Within PET-MAD-S 1.6 (machine-learned potential), Al6NbTa (C2/m) (+2.4% biaxial strain parallel to (001)) is found to have a strain energy of 14.32 meV atom⁻¹ and a ⟨σ_∥⟩ (tension positive) of 5.818 GPa.
Within rigid-ion Morse (force field), SnZrTi2O8 (I-4) ([001] axis strained uniaxially by +2.4%) is found to have a strain energy of 3.252 meV atom⁻¹ and a σ_uniaxial (tensile > 0) of 3.719 GPa.
Within SevenNet-0+D3(BJ) (machine-learned potential), AlGaAs2 (P3m1) (+2% biaxial strain parallel to (0001), zero out-of-plane strain) is found to have a strain energy of 8.914 meV atom⁻¹ and a ⟨σ_∥⟩ (tension positive) of 2.972 GPa.
Within MACE-MPA-0 (machine-learned potential), AlGa3AsSb3 (P3m1) (+2% biaxial strain parallel to (10-10)) is found to have a strain energy of 6.918 meV atom⁻¹ and a ⟨σ_∥⟩ (tension positive) of 1.905 GPa.
Within PET-MAD-S 1.6 (machine-learned potential), a sheet of WCrO6 (+1% biaxial strain in its plane) is found to have a strain energy of 1.474 meV atom⁻¹ and an avg. in-plane σ_2D (tension > 0) of 1.359 N/m.
Within vdW-DF2, SrCaO4 (I422) ([001] axis strained uniaxially by -1.5%) is found to have a strain energy of 2.448 meV atom⁻¹ and a σ_uniaxial (tensile > 0) of -3.267 GPa.
Within GGA-PBE, scheelite lanthanum niobate (+1.5% biaxial strain parallel to (001)) is found to have a strain energy of 4.302 meV atom⁻¹ and a ⟨σ_∥⟩ (tension positive) of 3.111 GPa.
Sn3Ge3N8 (Pm) (+0.75% biaxial strain parallel to (001)) was studied in PET-OMAD-S (machine-learned potential), where its strain energy equals 0.916 meV atom⁻¹ and its ⟨σ_∥⟩ (tension positive) equals 1.374 GPa.
Within Stillinger-Weber (force field), Cd3SSeTe (Imm2) (+2% biaxial strain parallel to (001), zero out-of-plane strain) is found to have a strain energy of 7.829 meV atom⁻¹ and a ⟨σ_∥⟩ (tension positive) of 2.126 GPa.
A sheet of SnPtSe4 (-1.2% uniaxial strain in its plane, at right angles to a shortest lattice vector) was studied in PET-OMAD-S+D3(BJ) (machine-learned potential), where its strain energy equals 1.080 meV atom⁻¹ and its uniaxial membrane stress (negative in compression) equals -0.722 N/m.
Cd6SSe5 (P3m1) (under +1.12% shear between [0001] and [11-20]) was studied in PET-OMat-S+D3(BJ) (machine-learned potential), where its strain energy equals 0.130 meV atom⁻¹ and its τ_shear equals 0.137 GPa.
Within PET-OMat-S (machine-learned potential), NbCrCN (R3m) (under +4.5% shear between [11-20] and [1-100]) is found to have a strain energy of 8.806 meV atom⁻¹ and a τ_shear of 6.157 GPa.
Within GGA-PBE, B20 cobalt monosilicide (P213) ([001] axis strained uniaxially by -1%) is found to have a strain energy of 1.026 meV atom⁻¹ and a σ_uniaxial (tensile > 0) of -2.990 GPa.
GeSi3 (P-6m2) (+1.5% biaxial strain parallel to (11-20)) was studied in PET-OMAD-S (machine-learned potential), where its strain energy equals 5.154 meV atom⁻¹ and its ⟨σ_∥⟩ (tension positive) equals 2.628 GPa.
Within SevenNet-l3i5 (machine-learned potential), MoKS2 (P-1) ([100] axis strained uniaxially by -1%) (remark: doubtful) is found to have a strain energy of 0.505 meV atom⁻¹ and a σ_uniaxial (tensile > 0) of -0.810 GPa.
Sr3MgNb2O9 (P-3m1) (-0.5% uniaxial strain along [11-20]) was studied in SevenNet-l3i5 (machine-learned potential), where its strain energy equals 0.186 meV atom⁻¹ and its σ_uniaxial (tensile > 0) equals -0.915 GPa.
Within CHGNet 0.3.0 (machine-learned potential), SiO2 (C2221) (+1% biaxial strain in the (001) plane) is found to have a strain energy of 0.514 meV atom⁻¹ and a ⟨σ_∥⟩ (tension positive) of 0.510 GPa.
Within GGA-PBE, Al3P2As (P3m1) (+1.5% axial strain along [0001] at fixed cross-section) is found to have a strain energy of 2.260 meV atom⁻¹ and a σ_uniaxial (tensile > 0) of 2.247 GPa.
Within r²SCAN+rVV10, MoWSe4 (P21/m) ([100] axis strained uniaxially by +2.4%) is found to have a strain energy of 7.048 meV atom⁻¹ and a σ_uniaxial (tensile > 0) of 4.450 GPa.
Within GFN1-xTB (tight binding), NiCoSi4 (R-3m) (+1% biaxial strain parallel to (0001)) is found to have a strain energy of 1.803 meV atom⁻¹ and a ⟨σ_∥⟩ (tension positive) of 1.885 GPa.
Ni4Ti3 (R-3) (under +1.12% shear between [11-20] and [1-100]) was studied in MEAM (force field), where its strain energy equals 0.247 meV atom⁻¹ and its τ_shear equals 0.563 GPa.
BN (F-43m) (+3% uniaxial strain along [111]) was studied in DFT-LDA, where its strain energy equals 15.38 meV atom⁻¹ and its σ_uniaxial (tensile > 0) equals 27.69 GPa.
gallium(III) nitride (-2% biaxial strain parallel to (0001)) was studied in Stillinger-Weber (force field), where its strain energy equals 12.00 meV atom⁻¹ and its ⟨σ_∥⟩ (tension positive) equals -8.563 GPa.
Within GGA-PBEsol, SnTiSr2O6 (P4/mmm) (under +2.25% shear between [110] and [001]) is found to have a strain energy of 2.012 meV atom⁻¹ and a τ_shear of 2.250 GPa.
Within PET-OMat-S (machine-learned potential), hafnium titanate (P21212) (-1% biaxial strain parallel to (001)) is found to have a strain energy of 2.341 meV atom⁻¹ and a ⟨σ_∥⟩ (tension positive) of -3.305 GPa.
Within PET-OMat-S+D3(BJ) (machine-learned potential), Cu7AgO4 (R-3m) ([1-100] axis strained uniaxially by -3%) is found to have a strain energy of -1.372 meV atom⁻¹ and a σ_uniaxial (tensile > 0) of -0.531 GPa.
Within DFT-LDA, Cd3Br4Cl2 (P-1) (-2.4% biaxial strain parallel to (100)) is found to have a strain energy of 6.519 meV atom⁻¹ and a ⟨σ_∥⟩ (tension positive) of -1.698 GPa.
fcc tin ([111] axis strained uniaxially by -2.4%) was studied in DFT-LDA (remark: doubtful: the k-mesh, or the interpolation on it, may be too coarse), where its strain energy equals -3.352 meV atom⁻¹ and its σ_uniaxial (tensile > 0) equals 0.745 GPa.
AlGa2AsSb2 (Imm2) (-2% biaxial strain parallel to (001)) was studied in GGA-PBE, where its strain energy equals 6.530 meV atom⁻¹ and its ⟨σ_∥⟩ (tension positive) equals -1.857 GPa.
Within PET-OMAD-S+D3(BJ) (machine-learned potential), SbSeI (Pnma) (+1% uniaxial strain along [100]) is found to have a strain energy of 0.316 meV atom⁻¹ and a σ_uniaxial (tensile > 0) of 0.359 GPa.
PtSn2S3Se3 (Cm) (+2.4% biaxial strain parallel to (001)) was studied in r²SCAN+rVV10, where its strain energy equals 12.42 meV atom⁻¹ and its ⟨σ_∥⟩ (tension positive) equals 3.487 GPa.
Ge2SbAlTe5 (P3m1) (+2% biaxial strain parallel to (0001), zero out-of-plane strain) was studied in DFT-LDA, where its strain energy equals 7.821 meV atom⁻¹ and its ⟨σ_∥⟩ (tension positive) equals 2.196 GPa.